compound; space group; system; theory; formation energy [eV per atom]
NaSn2P2; P-3m1; -; r2SCAN+rVV10; -0.2
K5Ti3O6F5; P21/m; nonmagnetic calculation; r2SCAN+rVV10; -3.1